Calculated properties

trigonal CsTh₂P₃ [P3̄m1, #164]; r²SCAN+rVV10; V/N 30.6 Å³ per atom
tetragonal VBO₄(100) surface [I4̄, #82]; r²SCAN+U+rVV10; valence band maximum below the vacuum level 8.96 eV
hexagonal Sc₂TaGaC₂ [P6₃/mmc, #194]; DFT-r2SCAN; V/N 14.6 Å³ per atom
weberite-type La₃NbO₇ [Pnma, #62]; DFT-r2SCAN; shear modulus G 61 GPa; tensile modulus 154 GPa